Calculated properties

LDA gives a sheet of In4Al3GaS6Se2 (remark: doubtful: it includes the strain energy of another functional's geometry) an alloy formation energy referenced to the corresponding In₂Ga₂S₃Se and In₂Al₂S₃Se sheets of 5.314 meV/atom.